First-principles data

Crystal  Space group  Case  Method  Remark  Result  observed
SrB2PtO6  R-3  -3.6% isotropic strain within the (0001) plane  HSE06  -  calculated minimum vertical band gap 4.505 eV; directionally averaged hole effective mass (harmonic mean) 2.277 mₑ; average in-plane stress (tensile positive) -9.028 GPa  -
calcium scandium silver sulfide (Ca2ScAgS4)  P2/m  -1.2% strain applied along the [100] axis  GLLB-SC  doubtful  electron effective mass 0.65 mₑ  -
intermetallic Al5PtNi2  I4/mmm  -  PBEsol+DMFT  -  largest long-lived d-shell local moment in the paramagnetic state 0.026 μ_B; highest instantaneous on-site magnetic moment of the d electrons 0.933 μ_B; quasiparticle mass enhancement factor m*/mb 1.058  -
FeF2  I4/mmm  -  HISS  -  magnetic moment per atom 0.00 μ_B/atom  FeF2 (amorphous): saturation moment per atom = 1.3 μB (film, approximate; saturated at high field, below 21 K, magnetization)